DFT results

- Al2 Cu2 Se3 Te1(001) (C2), top layer Se, then Al, from the bulk band edges: HSE06 electron affinity 3.91 eV